When WAlS4 (C2/m) is calculated with PET-MAD-S 1.6 (machine-learned potential), the G<sub>H</sub> is 43.64 GPa, the polycrystalline Young's modulus (Hill) is 104.5 GPa, the Hill-averaged Poisson ratio is 0.198, the v<sub>L</sub> (polycrystal) is 4.826 km/s, the speed of sound (shear waves, polycrystal) is 2.962 km/s and the θ<sub>D</sub> from elastic constants is 365.6 K.
We ran DFT (PBEsol) on BiCa<sub>2</sub>I (#166) (remark: doubtful) and found that its static relative permittivity is 15.
We ran hybrid DFT (HSE06) on Sc4RuNi2Zn (R-3m) and found that its volume per atom is 17 Å^3/atom.
When MgTi2TaO6 (R3) (+0.8% biaxial strain in the (0001) plane) is calculated with DFT (r2SCAN), the cell parameter a is 5.203 Å, the cell parameter along the c axis is 13.71 Å, the crystallographic density D<sub>x</sub> is 6.155 g/cm³, the average nearest-neighbor distance is 2.015 Å, the shortest center-to-vertex distance in the O coordination polyhedron is 1.976 Å and the maximum distance from O to its first-shell neighbors is 2.151 Å.